DFT results

Nb$_4$Co$_5$NiAl$_2$ [Amm2]
functional: optB88-vdW
remark: doubtful: it includes the strain energy of another functional's geometry
mixing energy relative to Nb$_2$Co$_3$Al and Nb$_2$Ni$_3$Al in the P63/mmc structure: -2.149 meV/atom

Nb$_4$Co$_3$Ni$_3$Al$_2$ [Pm]
functional: r2SCAN+rVV10
remark: doubtful: the cell and its end members may not have kept one structure
mixing energy relative to Nb$_2$Co$_3$Al and Nb$_2$Ni$_3$Al in the P63/mmc structure: -8.895 meV/atom